Calculated properties

As measured, PtSi (Pnma) has a work function of 5.4 eV (approximate mid-value of reported values).
Q: What does PBEsol give for a (001)-oriented orthorhombic PtSi surface (8.9 Å film)?
A: The electron work function is 4.85 eV.

Task: estimate the PBEsol result for the (10$\bar{1}$0) surface of palladosilicide (Pd$_{2}$Si) (22.4 Å film).
Answer: mean nearest-neighbour distance 2.433 Å, distance between the top and bottom atomic planes of the slab 20.87 Å and smallest interatomic separation 2.354 Å